With PBEsol, we obtain for orthorhombic ScHfIr2 in No. 65 a Poisson's ratio (Hill average) of 0.337, a longitudinal speed of sound in a polycrystal of 4.460 km/s, a transverse speed of sound in a polycrystal of 2.212 km/s and an elastic Debye temperature of 289.4 K.

With AM05, we obtain for cubic MgTiF6 in No. 225 a Poisson's ratio (Hill average) of 0.281, a longitudinal speed of sound in a polycrystal of 7.055 km/s, a transverse speed of sound in a polycrystal of 3.891 km/s and an elastic Debye temperature of 530.5 K.

Calculations on Rb3AlH6 in Fm-3m with PBEsol yield a Poisson's ratio (Hill average) of 0.319, a longitudinal speed of sound in a polycrystal of 3.480 km/s, a transverse speed of sound in a polycrystal of 1.793 km/s and an elastic Debye temperature of 234.0 K.

Calculations on W2CSi in Pmm2 with PBEsol yield a Poisson's ratio (Hill average) of 0.336, a longitudinal speed of sound in a polycrystal of 5.452 km/s, a transverse speed of sound in a polycrystal of 2.711 km/s and an elastic Debye temperature of 386.1 K.

With PBEsol, we obtain for cubic Mg4SnGeO8 in No. 216 a Poisson's ratio (Hill average) of 0.284, a longitudinal speed of sound in a polycrystal of 7.511 km/s, a transverse speed of sound in a polycrystal of 4.124 km/s and an elastic Debye temperature of 620.6 K.

With PBEsol, we obtain for YAlF6 in Fm-3m a Poisson's ratio (Hill average) of 0.308, a longitudinal speed of sound in a polycrystal of 7.125 km/s, a transverse speed of sound in a polycrystal of 3.751 km/s and an elastic Debye temperature of 499.1 K.

With SOGGA, we obtain for orthorhombic MgRuGa in No. 47 a Poisson's ratio (Hill average) of 0.291, a longitudinal speed of sound in a polycrystal of 5.496 km/s, a transverse speed of sound in a polycrystal of 2.981 km/s and an elastic Debye temperature of 379.1 K.

With PBEsol, we obtain for cubic Ba2NbSnO6 in No. 225 a Poisson's ratio (Hill average) of 0.298, a longitudinal speed of sound in a polycrystal of 5.827 km/s, a transverse speed of sound in a polycrystal of 3.123 km/s and an elastic Debye temperature of 423.5 K.

Calculations on cubic LiCaCoH6 in No. 216 with PBEsol yield a Poisson's ratio (Hill average) of 0.243, a longitudinal speed of sound in a polycrystal of 6.050 km/s, a transverse speed of sound in a polycrystal of 3.525 km/s and an elastic Debye temperature of 575.1 K.

With PBEsol, we obtain for GaNbO4 in F-43m a Poisson's ratio (Hill average) of 0.412, a longitudinal speed of sound in a polycrystal of 6.738 km/s, a transverse speed of sound in a polycrystal of 2.612 km/s and an elastic Debye temperature of 301.7 K.

With r²SCAN, we obtain for cubic perovskite BaNbO3 in Pm-3m a Poisson's ratio (Hill average) of 0.276, a longitudinal speed of sound in a polycrystal of 6.856 km/s, a transverse speed of sound in a polycrystal of 3.811 km/s and an elastic Debye temperature of 527.1 K.

Calculations on TaPt in Cmcm with PBEsol yield a Poisson's ratio (Hill average) of 0.390, a longitudinal speed of sound in a polycrystal of 4.210 km/s, a transverse speed of sound in a polycrystal of 1.786 km/s and an elastic Debye temperature of 237.1 K.

Calculations on cubic LuWF6 in No. 225 with PBEsol yield a Poisson's ratio (Hill average) of 0.381.

Calculations on cubic CsKTe in No. 216 with PBEsol yield a Poisson's ratio (Hill average) of 0.344, a longitudinal speed of sound in a polycrystal of 2.390 km/s, a transverse speed of sound in a polycrystal of 1.166 km/s and an elastic Debye temperature of 105.2 K.

With PBEsol, we obtain for cubic CaIn2O4 in No. 227 a Poisson's ratio (Hill average) of 0.364, a longitudinal speed of sound in a polycrystal of 5.737 km/s, a transverse speed of sound in a polycrystal of 2.650 km/s and an elastic Debye temperature of 367.0 K.

With r²SCAN, we obtain for cubic KPN2 in No. 227 a Poisson's ratio (Hill average) of 0.239, a longitudinal speed of sound in a polycrystal of 10.36 km/s, a transverse speed of sound in a polycrystal of 6.066 km/s and an elastic Debye temperature of 858.9 K.

With HSE12, we obtain for cubic Zn2PbO4 in No. 227 a Poisson's ratio (Hill average) of 0.368, a longitudinal speed of sound in a polycrystal of 5.328 km/s, a transverse speed of sound in a polycrystal of 2.437 km/s and an elastic Debye temperature of 356.9 K.

Calculations on cubic SrPt2 in No. 227 with PBEsol yield a Poisson's ratio (Hill average) of 0.310, a longitudinal speed of sound in a polycrystal of 3.985 km/s, a transverse speed of sound in a polycrystal of 2.090 km/s and an elastic Debye temperature of 258.8 K.

With r²SCAN, we obtain for cubic W3Al in No. 223 a Poisson's ratio (Hill average) of 0.259, a longitudinal speed of sound in a polycrystal of 5.523 km/s, a transverse speed of sound in a polycrystal of 3.148 km/s and an elastic Debye temperature of 418.6 K.

With HSE06, we obtain for cubic Ra2TlTaO6 in No. 225 a Poisson's ratio (Hill average) of 0.302, a longitudinal speed of sound in a polycrystal of 4.765 km/s, a transverse speed of sound in a polycrystal of 2.539 km/s and an elastic Debye temperature of 340.3 K.

Calculations on orthorhombic LaYAuGe in No. 38 with PBEsol yield a Poisson's ratio (Hill average) of 0.312, a longitudinal speed of sound in a polycrystal of 3.787 km/s, a transverse speed of sound in a polycrystal of 1.978 km/s and an elastic Debye temperature of 225.3 K.

With HSE06, we obtain for cubic V3CuN in No. 221 a Poisson's ratio (Hill average) of 0.403, a longitudinal speed of sound in a polycrystal of 6.810 km/s, a transverse speed of sound in a polycrystal of 2.742 km/s and an elastic Debye temperature of 410.2 K.

With PBEsol, we obtain for orthorhombic La2AgCu in No. 38 a Poisson's ratio (Hill average) of 0.395, a longitudinal speed of sound in a polycrystal of 3.059 km/s, a transverse speed of sound in a polycrystal of 1.273 km/s and an elastic Debye temperature of 145.6 K.

Calculations on V6RhPd in Pm-3 with PBEsol yield a Poisson's ratio (Hill average) of 0.308, a longitudinal speed of sound in a polycrystal of 6.675 km/s, a transverse speed of sound in a polycrystal of 3.517 km/s and an elastic Debye temperature of 494.7 K.

Calculations on cubic Ni6In2C in No. 225 with PBEsol yield a Poisson's ratio (Hill average) of 0.363, a longitudinal speed of sound in a polycrystal of 5.260 km/s, a transverse speed of sound in a polycrystal of 2.436 km/s and an elastic Debye temperature of 360.1 K.

Calculations on orthorhombic HfVW2 in No. 65 with PBEsol yield a Poisson's ratio (Hill average) of 0.347, a longitudinal speed of sound in a polycrystal of 4.545 km/s, a transverse speed of sound in a polycrystal of 2.197 km/s and an elastic Debye temperature of 291.7 K.

Calculations on cubic LiVCoAl in No. 216 with PBEsol yield a Poisson's ratio (Hill average) of 0.236, a longitudinal speed of sound in a polycrystal of 7.390 km/s, a transverse speed of sound in a polycrystal of 4.346 km/s and an elastic Debye temperature of 633.3 K.

Calculations on RhCu7 in Fm-3m with HSE06 yield a Poisson's ratio (Hill average) of 0.353, a longitudinal speed of sound in a polycrystal of 4.732 km/s, a transverse speed of sound in a polycrystal of 2.257 km/s and an elastic Debye temperature of 328.1 K.

Calculations on Mo2PtCu in Pmm2 with PBEsol yield a Poisson's ratio (Hill average) of 0.355, a longitudinal speed of sound in a polycrystal of 5.367 km/s, a transverse speed of sound in a polycrystal of 2.545 km/s and an elastic Debye temperature of 352.0 K.

With PBEsol, we obtain for cubic LiTiRhPb in No. 216 a Poisson's ratio (Hill average) of 0.334, a longitudinal speed of sound in a polycrystal of 4.483 km/s, a transverse speed of sound in a polycrystal of 2.240 km/s and an elastic Debye temperature of 298.4 K.

With PBEsol, we obtain for cubic ordered Hf0.75Ti0.25O2 in No. 215 a Poisson's ratio (Hill average) of 0.391, a longitudinal speed of sound in a polycrystal of 5.814 km/s, a transverse speed of sound in a polycrystal of 2.462 km/s and an elastic Debye temperature of 378.4 K.

In the lab, PbF2 (Fm-3m) shows a Poisson's ratio of 0.334 (fluorite, 298 K, Hill average of single-crystal elastic constants, resonance), a longitudinal speed of sound of 3.407 km/s (fluorite, 298 K, Hill average of single-crystal elastic constants, resonance), a transverse speed of sound of 1.7 km/s (fluorite, 298 K, Hill average of single-crystal elastic constants, resonance) and a Debye temperature of 225 K (cubic, single crystal). Calculations on PbF2 in Fm-3m with PBEsol yield a Poisson's ratio (Hill average) of 0.358, a longitudinal speed of sound in a polycrystal of 3.709 km/s, a transverse speed of sound in a polycrystal of 1.742 km/s and an elastic Debye temperature of 226.8 K.